Sr2Bi2O2S3 (space group No. 12), mobile holes (h⁺) by HSE06 + SOC → Seebeck coefficient at 900 K (doping 1e+18 per cm³) 626 μV/K, Seebeck coefficient at 900 K (doping 1e+19 per cm³) 429 μV/K, Seebeck coefficient at 900 K (doping 1e+20 per cm³) 244 μV/K, Seebeck coefficient at 900 K (doping 1e+21 per cm³) 97 μV/K
BaZr(PO4)2 (space group P-3m1), electrons by HSE06 + SOC → Seebeck coefficient at 900 K (doping 1e+18 per cm³) -639 μV/K, Seebeck coefficient at 900 K (doping 1e+19 per cm³) -441 μV/K, Seebeck coefficient at 900 K (doping 1e+20 per cm³) -249 μV/K, Seebeck coefficient at 900 K (doping 1e+21 per cm³) -95 μV/K
BaTiV2O8 (space group No. 12), conduction electrons by HSE06 + SOC → Seebeck coefficient at 900 K (doping 1e+18 per cm³) -672 μV/K, Seebeck coefficient at 900 K (doping 1e+19 per cm³) -474 μV/K, Seebeck coefficient at 900 K (doping 1e+20 per cm³) -277 μV/K, Seebeck coefficient at 900 K (doping 1e+21 per cm³) -96 μV/K
C10H8CdCl2N2 (space group Pban), electrons by HSE06 + SOC (remark: The electrons are so heavy that they may hop rather than move in bands, which the calculation assumes) → Seebeck coefficient at 900 K (doping 1e+18 per cm³) -751 μV/K, Seebeck coefficient at 900 K (doping 1e+19 per cm³) -553 μV/K, Seebeck coefficient at 900 K (doping 1e+20 per cm³) -354 μV/K, Seebeck coefficient at 900 K (doping 1e+21 per cm³) -147 μV/K
X2-Y2SiO5 (space group No. 15), conduction electrons by r2SCAN + SOC → Seebeck coefficient at 900 K (doping 1e+18 per cm³) -581 μV/K, Seebeck coefficient at 900 K (doping 1e+19 per cm³) -384 μV/K, Seebeck coefficient at 900 K (doping 1e+20 per cm³) -197 μV/K, Seebeck coefficient at 900 K (doping 1e+21 per cm³) -69 μV/K
La2Ti2O7 (space group No. 12), conduction electrons by r2SCAN + SOC → Seebeck coefficient at 900 K (doping 1e+18 per cm³) -830 μV/K, Seebeck coefficient at 900 K (doping 1e+19 per cm³) -631 μV/K, Seebeck coefficient at 900 K (doping 1e+20 per cm³) -433 μV/K, Seebeck coefficient at 900 K (doping 1e+21 per cm³) -233 μV/K
Cs2S2 (space group No. 71), mobile holes (h⁺) by HSE06 + SOC → Seebeck coefficient at 900 K (doping 1e+18 per cm³) 717 μV/K, Seebeck coefficient at 900 K (doping 1e+19 per cm³) 519 μV/K, Seebeck coefficient at 900 K (doping 1e+20 per cm³) 324 μV/K, Seebeck coefficient at 900 K (doping 1e+21 per cm³) 148 μV/K
Cu2BeGeS4 (space group No. 121), mobile holes (h⁺) by r2SCAN + SOC (remark: The undoped crystal's own electrons and holes change the coefficient by 10 μV/K or more up to 10¹⁸ per cm³ at 600 K and up to 10¹⁹ at 900 K, and the second set's often at heavier doping and lower temperature too. Those values, of which some even have their sign reversed, hang on the gap, and on giving electrons and holes the same relaxation time. r2SCAN usually makes a gap too narrow. HSE06 gives these bands a gap of 1.53 eV) → Seebeck coefficient at 900 K (doping 1e+18 per cm³) -39 μV/K, Seebeck coefficient at 900 K (doping 1e+19 per cm³) 408 μV/K, Seebeck coefficient at 900 K (doping 1e+20 per cm³) 328 μV/K, Seebeck coefficient at 900 K (doping 1e+21 per cm³) 164 μV/K
CuSe2Cl (space group No. 14), mobile holes (h⁺) by r2SCAN + SOC (remark: The undoped crystal's own electrons and holes change the coefficient by 10 μV/K or more up to 10¹⁸ per cm³ at 600 K and up to 10¹⁹ at 900 K, and the second set's often at heavier doping and lower temperature too. Those values, of which some even have their sign reversed, hang on the gap, and on giving electrons and holes the same relaxation time. r2SCAN usually makes a gap too narrow. HSE06 gives these bands a gap of 1.52 eV) → Seebeck coefficient at 900 K (doping 1e+18 per cm³) -165 μV/K, Seebeck coefficient at 900 K (doping 1e+19 per cm³) 168 μV/K, Seebeck coefficient at 900 K (doping 1e+20 per cm³) 379 μV/K, Seebeck coefficient at 900 K (doping 1e+21 per cm³) 198 μV/K
Sn6SiO8 (space group No. 186), mobile holes (h⁺) by r2SCAN + SOC → Seebeck coefficient at 900 K (doping 1e+18 per cm³) 794 μV/K, Seebeck coefficient at 900 K (doping 1e+19 per cm³) 596 μV/K, Seebeck coefficient at 900 K (doping 1e+20 per cm³) 397 μV/K, Seebeck coefficient at 900 K (doping 1e+21 per cm³) 196 μV/K
Tl3SbS4 (space group No. 2), mobile holes (h⁺) by HSE06 + SOC → Seebeck coefficient at 900 K (doping 1e+18 per cm³) 695 μV/K, Seebeck coefficient at 900 K (doping 1e+19 per cm³) 496 μV/K, Seebeck coefficient at 900 K (doping 1e+20 per cm³) 299 μV/K, Seebeck coefficient at 900 K (doping 1e+21 per cm³) 113 μV/K
ordered Mg0.5Cd0.5Te (space group No. 115), mobile holes (h⁺) by HSE06 + SOC → Seebeck coefficient at 900 K (doping 1e+18 per cm³) 660 μV/K, Seebeck coefficient at 900 K (doping 1e+19 per cm³) 463 μV/K, Seebeck coefficient at 900 K (doping 1e+20 per cm³) 270 μV/K, Seebeck coefficient at 900 K (doping 1e+21 per cm³) 112 μV/K